DFT results

When MgZn2Te3 (magnesium zinc telluride) [P3m1, No. 156] is calculated with r2SCAN (remark: doubtful), the c-axis lattice thermal conductivity at 300 K is 9.895 W/m-K.
We ran PBEsol+DMFT on the V-Pd compound V5Pd [Cmmm, No. 65] (P = 4.5 GPa) and found that its largest long-lived d-shell local moment in the paramagnetic state is 0.304 Bohr magnetons, its maximum short-time (τ = 0) d-shell moment is 1.970 Bohr magnetons and its quasiparticle mass renormalization is 1.289.
When Lu2C3N6 [R32] (+2.25% biaxial strain in the (10-10) plane) is calculated with AM05, the elastic strain energy is 7.793 meV per atom and the mean biaxial stress (tension positive) is 3.822 GPa.
We ran MS1 on Ca2Au3 [P-3m1] (on the lattice of Ca2Cu3) and found that its N(E) within ~0.2 eV of E_F is 0.405 states/eV per atom.
We ran LDA on cubic diamond (carbon) (uniaxial strain ∥ [111]: +1.2%) and found that its elastic strain energy is 2.387 meV per atom and its uniaxial stress (+ tensile, − compressive) is 14.59 GPa.
We ran MS1 on ZrTaSi2O7 [C2, No. 5] (remark: doubtful: a missing or small moment may come from starting with too little spin, or none) and found that its N(E) within ~0.4 eV of E_F is 0.252 states/eV per atom.
When ordered MgHfAs0.5P1.5 [Pm, No. 6] (P = 1.5 GPa) is calculated with r2SCAN, the wavenumber of the lowest-lying optical phonon at the Brillouin zone centre (negative if imaginary) is 65.61 cm^-1.
We ran PET-MAD-S 1.6+D3(BJ) (machine-learned potential) on HgB2C8N8 [P-3m1, No. 164] (biaxial ε_∥ = -3%, (0001) plane) and found that its elastic strain energy is 2.790 meV per atom and its mean biaxial stress (tension positive) is -0.890 GPa.